DFT results

crystal; symmetry; case; functional; total spin population on the Be atoms [electrons]; total spin population on the C atoms [electrons]; total spin population on the Si atoms [electrons]
4H-SiC; P63mc; Be on Si's site next to Be on Si's site, 4H polytype, charge -1, spin 1/2, on the hexagonal site of Si and the hexagonal site of Si, about C1 symmetry; HSE06; 0.07; 0.89; 0.04